Computed values

* silicon grain-boundary diffusion along the CSL Σ5 (310)[001] symmetric tilt boundary in face-centred cubic copper: DFT-r2SCAN (remark: this method missed its lab check) ΔE_seg (reference: most stable solute site in bulk Cu, negative = segregation favored) -0.35 eV